Calculated properties

Calculations on HfCoNiSi2 in I-4m2, tetragonal with PET-OMat-S (machine-learned potential) (remark: without LO-TO splitting) yield a highest optical phonon frequency at Γ of 508 1/cm.